Calculations on a (110) slab of Ti<sub>3</sub>SiO (Cmcm) (11.9 Å slab) with LDA (remark: doubtful: it includes the strain energy of another functional's geometry) yield a specific surface energy of 2.56 J/m2. Calculations on Au<sub>4</sub>ZnGe (Fddd) with PBEsol yield a mean density of states in a window of roughly ±0.4 eV centred on E<sub>F</sub> of 0.367 states/eV per atom. Calculations on a neutral Se-on-In antisite (SeIn) in InSnSe<sub>3</sub> (P-1) (30-atom simulation cell) with PBEsol yield a mean density of states in a window of roughly ±0.4 eV centred on E<sub>F</sub> of 0.263 states/eV per atom. With r²SCAN+D3(BJ), we obtain for a freestanding sheet of ordered Zr<sub>0.25</sub>Ti<sub>0.75</sub>Se<sub>2</sub> (R-3m) (1L nanosheet) an E<sub>form</sub> of -1.26 eV/atom. Calculations on P replacing S (PS) in BaAl<sub>2</sub>S<sub>2</sub>Se<sub>2</sub> (Cccm) (1 out of 8) with r²SCAN+D4 yield an energy of substitution of 3.13 eV. Calculations on Ca<sub>3</sub>Cu<sub>3</sub>Zn<sub>8</sub> (C2/m) with LDA yield a mean density of states in a window of roughly ±0.4 eV centred on E<sub>F</sub> of 0.433 states/eV per atom. With HSE06, we obtain for a (010) slab of VCr<sub>5</sub> (Cmmm) (6.0 Å slab) a mean density of states in a window of roughly ±0.2 eV centred on E<sub>F</sub> of 0.678 states/eV per atom. Calculations on Ti<sub>3</sub>TaAl<sub>4</sub> (P4/mmm) with r²SCAN yield a mean density of states in a window of roughly ±0.4 eV centred on E<sub>F</sub> of 0.712 states/eV per atom. With WC, we obtain for substitutional In on the Al site (InAl) in Ag2ZnAlTe4 (I-4) (1 out of 4) (remark: doubtful: it includes the strain energy of another functional's geometry) an energy of substitution of 0.33 eV. Calculations on Mg<sub>6</sub>In<sub>2</sub>Ga (P-62m) with r²SCAN+SOC yield a mean density of states in a window of roughly ±0.2 eV centred on E<sub>F</sub> of 0.326 states/eV per atom. With SG4, we obtain for Pb replacing Mg (PbMg) in BaCaMg (C2/m) (1 out of 12) (remark: doubtful: the average over energy may be far from the value at the Fermi level itself, and can even change the other way) a mean density of states in a window of roughly ±0.4 eV centred on E<sub>F</sub> of 1.202 states/eV per atom. Calculations on Ta9V3Nb2 (P1) with PBEsol yield a mean density of states in a window of roughly ±0.4 eV centred on E<sub>F</sub> of 1.407 states/eV per atom and an excess enthalpy over a mechanical mixture of R-3 Ta<sub>6</sub>Nb and R-3 V<sub>6</sub>Nb of 30.20 meV per atom. Calculations on antipolar orthorhombic zirconia with r²SCAN+rVV10 (remark: doubtful: it includes the strain energy of another functional's geometry) yield an E<sub>form</sub> of -3.81 eV/atom. Experiment gives ZrO2 (monoclinic, P21/c) a formation enthalpy of -1101 kJ/mol. Calculations on As replacing Te (AsTe) (site 1 of 5) in MgCd<sub>5</sub>SeTe<sub>5</sub> (Pm) (1 out of 10) with PET-OMat-S (machine-learned potential) yield an energy of substitution of 1.18 eV. With PET-MAD-S 1.6 (machine-learned potential), we obtain for Cd replacing Hg (CdHg) in Ag<sub>2</sub>HgGeTe<sub>4</sub> (I-4) (1 out of 4) an energy of substitution of -0.73 eV. With PBEsol, we obtain for neutral interstitial Ca (Ca<sub>i</sub>) in CaC<sub>6</sub> (P6<sub>3</sub>/mmc) (42-atom simulation cell) (remark: doubtful: the cell, or its vacuum, may be too small for this result) a mean density of states in a window of roughly ±0.4 eV centred on E<sub>F</sub> of 0.185 states/eV per atom.